Computed values

When the CH₂C/Mo(321) adsorption system is calculated with rev-vdW-DF2 (remark: this method missed its lab check), the formation energy relative to CH₄(g) and H₂(g) is 1.07 eV.
When the CH₂C(O)O/Ru(101̄1) adsorption system is calculated with rev-vdW-DF2 (remark: this method missed its lab check), the formation energy referenced to gas-phase CH₄, H₂O and H₂ is 1.33 eV.